DFT results

r²SCAN+rVV10 predicts that MoNbSeTe$_{3}$ (space group P3m1) (ε$_{biax}$ = +1.5% in the (0001) plane) has an out-of-plane strain normal to (0001) of -0.771 %.
MACE-MPA-0 (machine-learned potential) predicts that orthorhombic PtSi (under uniaxial strain of +1% in the [001] direction) has a ΔE vs. the undeformed cell of 0.829 meV/atom and a stress along the uniaxial loading direction (positive for tension) of 1.754 GPa.
HSE06 predicts that Si$_{3}$Ge$_{5}$ (space group Amm2) has a theoretical minimum direct band gap of 1.019 eV.
r2SCAN predicts that AlGa$_{3}$PSb$_{3}$ (space group Cm) (ε$_{biax}$ = +2% in the (010) plane) (remark: without LO-TO splitting) has a highest Γ-point phonon frequency of 364 cm^-1.